Computed values

| crystal | symmetry | functional | remark | formation enthalpy [eV atom⁻¹] | measured |
|---|---|---|---|---|---|
| Co₂Ni₂SiGe | Pm | PBE | - | -0.30 | - |
| TaNbMo₃Mn | R3m | LDA | doubtful: it includes the strain energy of another functional's geometry | 0.09 | - |
| MnFeCoNi₅ | Pmm2 | PBE | doubtful: it includes the strain energy of another functional's geometry | -0.08 | - |
| PrFe₄Bi₁₂ | Immm | PBE | - | 0.07 | - |
| yttrium(III) oxide | P4₂/mcm | PBEsol | - | -3.35 | Y2O3 (C): formation enthalpy = -1905.3 kJ/mol (298 K) |
| InPtAgGa | F-43m | PBEsol | - | -0.07 | - |
| monoclinic nickel diphosphide | C2/c | MACE-MPA-0 (machine-learned potential) | - | -0.37 | formation enthalpy = -0.578 eV/atom (298 K) |
| PbZnSSe | P-6m2 | PET-OMat-S (machine-learned potential) | doubtful: it includes the strain energy of another functional's geometry | -0.41 | - |